formula; case; functional; remark; ΔE_vac (P+ surface minus P− surface) [eV]
freestanding (101)-oriented HfO2 thin film 8 cation layers thick, cut from the ferroelectric orthorhombic Pca2_1 phase; polar axis along c, clean surfaces; PBEsol on r²SCAN+rVV10 geometries; "not checked against measurements; it may have no barrier to the lower form; only metastable"; -2.41